Calculated properties

TlCaI₃(0 1 0) in Cmcm, no. 63 was studied in r2SCAN+rVV10 (remark: perhaps lowered by a distortion), where its γ_surf equals 0.24 J m⁻².

Within r2SCAN+rVV10, ottemannite ditin trisulfide(1 0 0) in Pnma, no. 62 is found to have a γ_surf of 0.33 J m⁻².

Within Quantum ESPRESSO (PBE, equivalent core), Cl–Si–CH2–Si–CH3 dimers at +1.5% strain is found to have a Si 2p binding energy shift of the left atom of 0.78 eV and a Si(2p) core-electron binding energy shift at the right atom of 0.35 eV.

Within a fit to the RPA's screening (on r2SCAN's bands), zincblende beryllium telluride is found to have a range-separation parameter of 1.21 Å⁻¹.